Calculated properties

crystal  symmetry  system  expt.  theory  calculated band gap [eV]
orthorhombic As1 Ga2 In2 N1 P2  No. 25  -  -  DFT-LDA  0.0
Pt4AgTiCu4  Pmmm  -  -  optB88-vdW  0.0
rhombohedral Bi2 Ca1 Ga2 O7  No. 155  -  -  HSE06 hybrid DFT  4.4
orthorhombic Hg4 Mg1 S1 Te4  No. 44  uniaxial strain ε = -2% along [001]  -  HISS  0.7
hexagonal I1 La2 Zn2  No. 187  -  -  HSE06 hybrid DFT  0.0
orthorhombic Ba2 S3 Sr1  No. 71  -  -  PBEsol+SOC  2.1
monoclinic B1 Bi1 S4 Sr1  No. 12  (100) in-plane biaxial strain of -2.4%  -  HSE06 hybrid DFT  2.4
BaSr5Mg2Ag4  I4/mmm  -  -  HISS  0.0
Ta2Nb7  C2/m  -2% biaxial strain in the (100) plane  -  HSE06 hybrid DFT  0.0
trigonal Ga2 In1 N4 Sc1  No. 156  under 3 GPa  -  BEEF-vdW  1.1
orthorhombic Cs3 In1 P2  No. 72  -  -  HSE06 hybrid DFT  1.3
tetragonal Al2 Ga1 P2 Sb1  No. 119  uniaxial strain ε = -3.6% along [001]  -  rSCAN  1.1
hexagonal As1 K4 Na2 P1  No. 187  -  -  DFT (PBEsol)  0.3
orthorhombic Al1 As1 In1 P1  No. 25  uniaxial strain ε = +0.75% along [001]  -  evGW0@r²SCAN  1.7
rhombohedral F6 Ga1 Tl1  No. 148  -  -  RS-DDH+SOC  7.1
In2O3  Pbcn  +4.5% biaxial strain in the (001) plane, other dimensions held  unstrained In2O3 (Ia-3): optical gap 3.7 eV  optB86b-vdW  0.4
orthorhombic S  No. 67  under 2 GPa  S (native sulfur, Fddd) at ambient pressure: band gap 2.6 eV (approximate)  DFT-LDA  0.5
La6MoO12  R-3  -  -  HSE06 hybrid DFT  3.7
Be4ZnSe5  R3m  -  -  HSE06 hybrid DFT  3.1
monoclinic P1 Sb1 Sn1 Sr2  No. 11  fixed Sr2SbSnAs cell  -  evGW@r²SCAN  1.1
Nb10CoRh  C2/m  -1.5% biaxial strain in the (100) plane  -  HSE06 hybrid DFT  0.0
rhombohedral Si3 Sn2  No. 166  -  -  HSE12s+SOC  0.3
rhombohedral B7 N1 P6  No. 146  -  -  SCAN0  3.2
hexagonal Ba1 Ga5  No. 191  -  -  DFT-LDA  0.0